First-principles data

| formula | symmetry | system | functional | remark | calculated E_gap [eV] |
|---|---|---|---|---|---|
| MgTl2SiTe3Se | Cm | - | HSE06 hybrid DFT | - | 1.20 |
| tetragonal IrPt₃(100) | P4/nmm | 5.5 Å thick film | HSE06 hybrid DFT | - | 0.00 |
| Se4TeO | C2 | - | DFT-LDA | doubtful: the gap is so narrow that the bands may be crossed or inverted | 0.12 |
| tetragonal AlHfNbO₆(100) | P4₂nm | 4.7 Å thick film | HISS+SOC | - | 5.69 |